Simulation summary

| Formula | Symmetry | Functional | Height above the crystal of the lowest other structure found, as a learned potential alone relaxes both [meV per atom] |
|---|---|---|---|
| Ba1 Cu3 Te3 | P4/nmm | the learned potential PET-MAD | -95 |
| Cu1 I4 Tl3 | I-43m | the learned potential PET-MAD | -8 |